Calculated properties

compound & theory & remark & energy change on adsorbing an isolated atom on the surface (negative if bound) [eV] \\
\hline
one adsorbed Y atom on an Au(111) substrate & RPBE & the same calculation in r2SCAN+rVV10 missed its lab check on metal adatoms & -4.134 \\
lone Ni atom adsorbed on Mo(110) with both in-plane lattice constants expanded by 1.5% & DFT-PBEsol & the same calculation in r2SCAN+rVV10 missed its lab check on metal adatoms & -5.224 \\
F/MgO(100) (single adatom, bare surface) & r²SCAN+rVV10 & not checked against measurements & -2.135 \\
single W adatom on one layer of pseudomorphic Rh on Ir(111) & DFT-PBEsol & the same calculation in r2SCAN+rVV10 missed its lab check on metal adatoms; the added element's arrangement is assumed & -7.134 \\